crystal  space group  method  DOS at the Fermi level [per eV per atom]
HfZrCoIr  F$\bar{4}$3m  r²SCAN  0.47
La$_{8}$AgAl$_{2}$  Immm  r²SCAN  1.17
Sc2Pt4AlSi3  P-4m2  r²SCAN  0.50
ZrNbRu$_{2}$Si$_{2}$  Pm  r²SCAN  0.54
Pd4Ga3Al  R3  r²SCAN  0.26
CaPt$_{2}$In$_{7}$  I4/mmm  r²SCAN  0.30
Y$_{11}$Ir$_{4}$In$_{9}$  Cmmm  r²SCAN  0.51
Ag3PuCl8  C2/m  r2SCAN+rVV10  0.56
La$_{2}$RhPdZn  P2$_{1}$/m  r²SCAN  0.60
tetragonal dimolybdenum boride  I4/mcm  r²SCAN  0.66
Y6Au2N  P21/c  r²SCAN  0.71
CaCu$_{3}$Ga$_{2}$  P6/mmm  r²SCAN  0.36
La$_{3}$Cu$_{2}$Te$_{7}$  Ama2  r2SCAN+rVV10  0.073
CuMo$_{6}$Te$_{6}$  C2/m  r2SCAN+rVV10  0.32
SrGa$_{2}$Sn$_{2}$  I4/mmm  r²SCAN  0.32
LaGe (lanthanum monogermanide)  Pnma  r²SCAN  0.74